| compound | symmetry | case | functional | result |
|---|---|---|---|---|
| hexagonal gadolinia | - | [1-100], [0001] shear strain component = +3.38% | LDA | maximum local spin moment 6.869 μB |
| SrSe3 | P-421m | using the SrS3 cell parameters | HSE06 | calculated direct band gap 2.063 eV |